Calculated properties

Al3InSb4 (P-43m) | DFT-r2SCAN | ρ 4.606 g/cm^3 | mean nearest-neighbour (NN) spacing 2.700 Å | unit-cell parameter a 6.267 Å | average distance d_avg from In to the 4 nearest atoms 2.803 Å | average distance d_avg from Al to the 4 nearest atoms 2.685 Å
CaGe4O9 (C2), -1% biaxial strain in the (010) plane | rigid-ion Morse (force field) | volume per atom 12.7 Å^3/atom